{"compound": "Y2Re4Si2BC", "space_group": "C2/m", "method": "GGA-PBEsol", "mean separation ⟨d⟩ between carbon and its 2 closest neighbors [Å]": 1.911, "mean separation ⟨d⟩ between boron and its 2 closest neighbors [Å]": 2.062}